Crystal	Space group	System	Functional	Remark	Density of states N(E) averaged over approximately E_F ± 0.2 eV [states/eV per atom]
Ni4Cr	No. 87	(110) slab, film 11.7 angstroms in thickness	r2SCAN meta-GGA	-	1.369
Pt2YbB	No. 180	(11-20) slab, film 8.9 angstroms in thickness	r2SCAN meta-GGA	doubtful	3.884